Calculated properties

r2SCAN+rVV10 predicts that ThRu2Si2 in I4/mmm has an energy of formation of -0.99 eV/atom.
r2SCANh predicts that tetragonal BeMoO4 in I-4, no. 82 has an energy of formation of -2.34 eV/atom.
r2SCAN meta-GGA predicts that monoclinic MgO6Si2Sr in C2/c, no. 15 has an energy of formation of -3.18 eV/atom.
r2SCAN meta-GGA gives monoclinic Ga2Nd2O7Sr in P21/c, no. 14 an energy of formation of -2.89 eV/atom.
PBE0 gives α-O7Si2Y2 in P-1, no. 2 an energy of formation of -3.37 eV/atom.
HSE06+D3 predicts that tetragonal ordered CdTe0.5Se0.5 in P-4m2, no. 115 has an energy of formation of -0.57 eV/atom.
r2SCAN meta-GGA gives triclinic Ge3O16Ti3Zn4 in P1, no. 1 an energy of formation of -2.24 eV/atom.
r2SCAN meta-GGA predicts that rhombohedral AlO6Ti2V in R3, no. 146 has an energy of formation of -3.07 eV/atom.